Computed values

Task: estimate the RPBE//rev-vdW-DF2 result for Ni(PF$_{3}$)$_{4}$ on the Al/Ni-terminated (110) surface of NiAl at an initial PF$_{3}$ coverage of 1.8 nm⁻² (1.64 nm² surface supercell) (remark: the same calculation in rev-vdW-DF2 missed its lab check on clean surfaces).
Answer: surface binding energy of the adsorbate, E$_{b}$ (negative if bound) 0.24 eV and adsorption energy difference from the bare surface (positive if weaker) 0.06 eV

Q: What does optB88-vdW//rev-vdW-DF2 give for BH$_{3}$ on F-precovered Ir(211) (14.6 F/nm²) (1.09 nm² surface supercell) (remark: the same calculation in rev-vdW-DF2 missed its lab check on clean surfaces; the layer rearranges into a higher form than its reference, and a lower one may exist; the layer has a lower arrangement that the search missed)?
A: The surface binding energy of the adsorbate, E$_{b}$ (negative if bound) is -1.43 eV.